First-principles data

compound	space group	system	functional	remark	substitution energy E_sub [eV]
Sn6GaBa2	Fm-3m	Ge on the Ga site (Ge_Ga), 1 in 4	r2SCAN meta-GGA	-	0.42
ScHfRuNi	F-43m	Mn substituting for Ru, 1 in 8	HSE06 hybrid DFT	-	3.10
Al5InBa5	P-6m2	Cd on the Al site (Cd_Al) (4-fold site), 1 in 15	DFT (PBEsol)	-	0.15
AlSc2N	P6_3/mmc	In on the Al site (In_Al), 1 in 8	DFT (PBEsol)	-	-0.30
Al16Rh7Ti6	Fm-3m	Au on the Rh site (Au_Rh) (site 1 of 2), 1 in 7	PET-OMat-S (machine-learned potential)	-	0.92
Ga3Pt4YLa2	C222	Pb on the Ga site (Pb_Ga) (8-fold site), 1 in 9	MACE-MPA-0 (machine-learned potential)	doubtful	0.34
WHgO4	C2/c	Al on the Hg site (Al_Hg), 1 in 4	OFR2	doubtful: it includes the strain energy of another functional's geometry	-3.94
GaTa2C MAX phase	-	Li on the Ga site (Li_Ga), 1 in 8	HSE06 hybrid DFT	-	1.18
Au2Ti	I4/mmm	Mn on the Ti site (Mn_Ti), 1 in 9	MACE-MPA-0 (machine-learned potential)	-	0.89
Sn3Ge8Si	Cm	C on the Ge site (C_Ge) (site 8 of 8), 1 in 24	SCAN	doubtful: it includes the strain energy of another functional's geometry	3.00
Bi2CaO4	C2/m	Mg on the Bi site (Mg_Bi), 1 in 8	vdW-DF2	doubtful: it includes the strain energy of another functional's geometry	-1.72
GaIn2Se3	C2/m	Hg on the In site (Hg_In) (next to 1 In and 3 Se), 1 in 12	SevenNet-0+D3(BJ) (machine-learned potential)	doubtful: it relaxed to a cell whose proportions differ from the given one's by over 8%	0.75